First-principles data

rutile SnO2 (P42/mnm), H on O's site, with the pure elements as reservoirs
functional: r²SCAN with HSE06 band edges
remark: not checked against measurements
formation energy with Fermi level in mid gap: 2.68 eV
most stable charge with Fermi level in mid gap: 1 e

bare Pnma-NiSi(010) (shortest cell edge along b), W atom (bonded to O and 4 Cl, and to Si and Ni of the surface) of intact adsorbed WOCl4, surface concentration Γ = 0.89 nm⁻²
functional: r²SCAN ΔSCF on r²SCAN+rVV10 geometries
remark: not checked against measurements; the thin slab distorts; the surface is metastable, as it has a lower form; at best metastable, as a reacted form is lower; less sure for a transition metal in a compound
core-level W 4f7/2 binding-energy shift (relative to W bonded to O and 4 Cl in gaseous WOCl4, after adding the adsorbate-free surface's work function): -5.51 eV
initial-state part of the W 4f7/2 shift (relative to W bonded to O and 4 Cl in gaseous WOCl4, after adding the adsorbate-free surface's work function): -2.03 eV
final-state (screening) part of the W 4f7/2 shift (relative to W bonded to O and 4 Cl in gaseous WOCl4, after adding the adsorbate-free surface's work function): -3.48 eV

wurtzite AlN doped with 8.33% B on the cation sites, +2% biaxially strained (0001) film, disorder represented by a single Al<sub>44</sub>B<sub>4</sub>N<sub>48</sub> SQS, concerted polarization flip through the flat-layered hexagonal structure
functional: r2SCAN
remark: the same calculation in r2SCAN+rVV10 missed its lab check; real films switch at far lower fields
intrinsic coercive field from the path's steepest slope (forward): 29.1 MV/cm
intrinsic coercive field from the path's steepest slope (backward): 29.2 MV/cm

zinc-blende GaP (F-43m), interstitial P, in its lowest form at each charge
functional: HSE06
remark: not checked against measurements
relaxation volume (charge +1, Fermi level at the valence band top): 23.2 Å³
relaxation volume (charge +1, Fermi level at the conduction band bottom): 20.0 Å³
slope of the formation energy with tensile biaxial strain in the (001) plane (charge +1, Fermi level at the valence band top, minimum over orientations): -224 meV/%
slope of the formation energy with tensile biaxial strain in the (001) plane (charge +1, Fermi level at the valence band top, maximum over orientations): 12 meV/%
slope of the formation energy with tensile strain under uniaxial stress along [110] (charge +1, Fermi level at the valence band top, minimum over orientations): -118 meV/%
slope of the formation energy with tensile strain under uniaxial stress along [110] (charge +1, Fermi level at the valence band top, maximum over orientations): 24 meV/%

H-transfer step from adsorbed CH<sub>3</sub>N(CH<sub>3</sub>)CH<sub>2</sub>CHN(CH<sub>3</sub>)CH<sub>3</sub> to the Ni(111) surface, CH<sub>3</sub>N(CH<sub>3</sub>)CH<sub>2</sub>CHN(CH<sub>3</sub>)CH<sub>3</sub>* → CH<sub>3</sub>N(CH<sub>3</sub>)CH<sub>2</sub>CN(CH<sub>3</sub>)CH<sub>3</sub>* + H*
functional: r²SCAN+rVV10//rev-vdW-DF2
remark: the same calculation in rev-vdW-DF2 missed its lab check
activation barrier from the adsorbed reactant: 0.45 eV

p(2×2)-O/Ir(111) (0.25 ML, fcc hollow), C atom (bonded to 2 O and C, and to O of the surface) of intact adsorbed CF3COOH, surface concentration Γ = 0.98 nm⁻²
functional: r²SCAN+rVV10
remark: at best metastable, as a reacted form is lower; a bond of the surface opens
shortest bond length C-O: 1.33 Å
longest bond length C-O: 1.63 Å
bond length C-C: 1.55 Å
bond length C-O (to the surface): 1.32 Å
height above the adsorbate-free surface's top heavy atom: 1.2 Å

pristine W(110), reaction Ti(NMe2)4 → Ti(NMe2)3* + NMe2* (Ti(NMe2)4 = tetrakis(dimethylamido)titanium), at a gas pressure of 10 Pa, in a 1.13 nm² simulation cell
functional: transition-state theory on optB88-vdW//r²SCAN+rVV10
remark: r2SCAN+rVV10 missed its lab check on sticking probabilities; with estimated vibrations
log10 of the rate constant of the reaction from the adsorbed state in s⁻¹ (250 °C): 8.0

Si–O bond cleavage in Si(OH)F<sub>2</sub>-OSi(OH)<sub>3</sub> (a cluster model of SiO<sub>2</sub>) by HF together with H<sub>3</sub>O⁺ in aqueous solution, 3 extra explicit H2O, [preassociated etchant] = 1 M, associative mechanism
functional: r²SCAN-D4/SMD//B3LYP-D4
remark: this method missed its lab check
Gibbs energy of the product complex relative to the separated reactants (25 °C): 21.2 kJ/mol

4H-SiC (P63mc), Cl on C's site next to N on C's site, 4H polytype, charge 0, C1 symmetry, atom: the defect's N, with 3 Si as neighbours
functional: HSE06 at r²SCAN's lattice
remark: the structure may be metastable in r2SCAN
single-atom (Einstein) wavenumber (stiffest axis, with all other atoms held): 803 cm-1

amorphous HfO2 on amorphous In2O3, In atom (bonded to 4 O at 2.06 to 2.31 Å and 1 N at 2.13 Å; bonded to the added N; 2.4 Å into the amorphous In2O3 from the interface) at an O vacancy with added NH (charge +2; 1.3 Å into the amorphous In2O3 from the interface) in a stack
functional: r²SCAN ΔSCF on HSE06 geometries
remark: atoms' shifts narrowly missed their lab check; one small model of the interface; includes a wider rearrangement of the stack
core-level In 3d binding-energy shift (relative to the mean line inside the amorphous In2O3 without the defect): -0.01 eV

m-HfO<sub>2</sub>, substitutional lanthanum impurity at the hafnium site (La<sub>Hf</sub>)
functional: DD-RSH-CAM
remark: less sure for a partly filled d or f shell; this method missed its lab check
transition level above valence band (+1/-1): 1.64 eV
transition level below conduction band (+1/-1): 5.15 eV

Ga<sub>2</sub>O<sub>3</sub> in the amorphous state, O atom (bonded to 3 Ga; 3.54 Å from the defect) at an O vacancy (charge 0; the missing O was bonded to 3 Ga; nearest metals Ga at 1.4 Å, Ga at 1.6 Å, Ga at 2.1 Å, Ga at 3.0 Å and Ga at 3.4 Å)
functional: r2SCAN
remark: not checked against measurements; a learned potential made the glass; with the core hole its sign may differ
initial-state O 1s binding-energy shift (relative to its element's mean in the defect-free film): -0.31 eV
initial-state O 1s binding-energy shift (relative to the same atom without the defect): -0.24 eV